DFT results

ordered In0.5GaAl0.5O3 (space group R3), Sn incorporated on the Ga sublattice (SnGa) (site 2 of 2), 1 out of 8; DFT-PBE; a 5.179 Å; c-axis length 13.92 Å; doped-site bond distance d_avg, averaged over the 6 nearest neighbours 2.117 Å; ΔV/V (per-atom volumes) 3.131 %